Computed values

Calculations on PtCo2Pd5 (Pm, No. 6) with PBEsol yield a volume per atom of 13.7 Å3/atom.
Calculations on TiAgAl2 (Fm-3m, No. 225) with PET-OMat-S (machine-learned potential) yield a wavenumber of the lowest-lying optical phonon at the Brillouin zone centre (negative if imaginary) of 147.5 1/cm.
With LDA (VWN), we obtain for NiCuAl (I4mm, No. 107) (+1% biaxial strain in the (100) plane) an electronic density of states near the Fermi level (within about 0.2 eV) of 0.442 states/eV per atom and a mean Fermi velocity ⟨vF⟩ of 6.514 10⁵ m/s.
With PBEsol, we obtain for Mg3Li2Au (P-3m1, No. 164) (-1.5% biaxial strain in the (10-10) plane) an electronic density of states near the Fermi level (within about 0.2 eV) of 0.338 states/eV per atom, an E_strained − E_unstrained of 3.037 meV/atom and a mean biaxial stress (tension positive) of -1.623 GPa.
With GFN1-xTB (tight binding), we obtain for GeSi2N4 (P21/m, No. 11) a harmonic mean of the directional hole effective masses of 2.097 m₀.
With r2SCAN, we obtain for CdZnS2 (P-4m2, No. 115) a wavenumber of the lowest-lying optical phonon at the Brillouin zone centre (negative if imaginary) of 71.29 1/cm.
With r2SCAN, we obtain for Mn9Co3O16 (P-4m2, No. 115) a magnetic moment per atom of 0.07 μB/atom.
Calculations on Li6NBi (P-6m2, No. 187) with PBEsol yield a volume per atom of 15.0 Å3/atom.
Calculations on HfMoCN (R3m, No. 160) with PET-OMat-S (machine-learned potential) (remark: without LO-TO splitting) yield a maximum zone-center phonon frequency (no LO-TO splitting) of 579 1/cm.
Calculations on Ta2MoCo9 (R-3m, No. 166) with PBE yield an electronic density of states near the Fermi level (within about 0.4 eV) of 0.949 states/eV per atom.
Calculations on TaVSe5 (I4mm, No. 107) with PBEsol yield a crystallographic density Dx of 4.098 g cm⁻³, a mean nearest-neighbor separation of 2.336 Å, a lattice constant a of 6.580 Å, a lattice parameter c of 11.73 Å and an average distance from the Se site to its 2 nearest neighbors of 2.389 Å.
With MS2, we obtain for Pt2Pd3Ge2Si3 (P3m1) (remark: doubtful: it includes the strain energy of another functional's geometry) a ΔHf of -0.11 eV atom⁻¹.